DFT results

According to PBEsol ΔSCF on r2SCAN geometries, a Pt atom (bonded to 9 Pt at 2.66 to 2.87 Å; in the electrode's outer plane) in a stack of monoclinic HfO2(010) between Pt(111) electrodes (remark: atoms' shifts narrowly missed their lab check; one small model of the interface) has a Pt 4f CLS vs. mean BE inside the electrode of -0.15 eV, an initial-state component of the platinum 4f chemical shift from the mean peak position inside the electrode of -0.28 eV and a final-state component of the Pt 4f CLS (vs. mean line in the electrode interior) of 0.13 eV.